compound & space group & system & functional & volume [Å³/atom] \\
\hline
B$_{4}$Ta$_{3}$Ti & Pmm2 & [001] axis strained uniaxially by +1.2% & PET-OMat-S (machine-learned potential) & 11.3 \\
SrCaB4C4 & I422 & - & DFT (PBEsol) & 11.0 \\